Interstitial Si in beta-Si3N4 (P63/m) (charge -3, spin 1/2, about C3h symmetry, nucleus: N with 3 Si at 1.73 to 1.82 Å, 2.73 Å from the atom with the most spin, mean of 3 alike) was studied in HSE06, where its nitrogen-14 hyperfine interaction tensor eigenvalue closest to zero equals 0.22 MHz, its intermediate-magnitude principal value of the ¹⁴N hyperfine tensor equals -0.34 MHz, its largest-magnitude principal value of the ¹⁴N hyperfine tensor equals -0.81 MHz and its core contribution to A_iso(¹⁴N) equals -0.11 MHz.